Computed values

Within PET-OMAD-S (machine-learned potential), AgLaSe₃Sr (#12) (-0.75% (010) biaxial strain) is found to have an energy relative to the unstrained cell of 0.469 meV/atom and a mean in-plane stress, positive in tension of -0.379 GPa. IrLa₃Ni₂Pb₃ (#189) was studied in LAK, where its density of states within about 0.2 eV of the Fermi level equals 0.446 states/eV per atom. Within DD-r²SCANH, AsN₅Sc₆ (#157) is found to have a theoretical smallest direct gap of 3.014 eV. Within HSE06 hybrid DFT, CuIr₃Si₄Zr₂ (#115) (+2% (001) biaxial strain) is found to have a density of states within about 0.2 eV of the Fermi level of 0.375 states/eV per atom and a mean in-plane stress, positive in tension of 2.941 GPa.